Calculated properties

Ga8 N1 P7 (P-4m2, tetragonal) / r2SCAN / formation energy: -0.47 eV/atom
Au3 Ru1 (Cmmm, orthorhombic) / r2SCAN / formation energy: 0.33 eV/atom